Computed values

According to r²SCANh, Bi5Ti2Ta15Nb2O54 (space group P1) has a D_calc of 8.38 g/cm^3 and an energy relative to competing phases of 41 meV atom⁻¹.
According to DFT (r2SCAN), the (110) C surface (space group Fd-3m) has a γ_surf of 4.89 J m⁻². When C (diamond, Fd-3m) is measured, the surface energy is 5 J/m² (freshly cleaved, rounded value).
At the RPA, on RPBE's structures level, the (001) Sc2Ru3RhAl4 surface (space group Amm2) (sites: 2) shows a CO adsorption energy (RPA) of -0.11 eV.
At the DFT (r2SCAN) level, PtGaAl (space group R-3m) shows a D_calc of 9.37 g/cm^3, an energy relative to competing phases of 5 meV atom⁻¹, a cohesion energy of 4.84 eV atom⁻¹ and a D(E_F) of 0.36 per eV per atom.
According to DFT (r2SCAN), anti-bixbyite Mg3N2 has a net magnetization of 0.00 μB per atom.
According to DFT (r2SCAN), the (110) NaCa12Sn4SbTe18 surface (space group P4mm) has an ionization potential of 4.21 eV.
At the DFT (r2SCAN) level, ordered KBaZr0.5Ti0.5TaO6 (space group R-3m) shows a theoretical band gap of 2.56 eV.
At the r²SCAN+rVV10 level, MgZnP2Se6 (space group P21) shows an interlayer sliding barrier of 1.33 meV/Å².
According to r²SCAN+rVV10, RbPt3In5Ga (space group P3m1) has a D_calc of 9.09 g/cm^3, an energy relative to competing phases of 45 meV atom⁻¹, a cohesion energy of 4.03 eV atom⁻¹ and a D(E_F) of 0.47 per eV per atom.
According to DFT (r2SCAN), the (10-4) surface of Hf3BN (space group P21/m) has a γ_surf of 2.45 J m⁻².
According to DFT (r2SCAN), LaPrSn6 (space group Fm-3m) (remark: 4f moments left out) has a net magnetization of 0.00 μB per atom.
At the DFT (r2SCAN) level, Y5ZnSn3 (space group P63/mcm) shows a shear modulus μ of 42 GPa and a Young's modulus E of 104 GPa.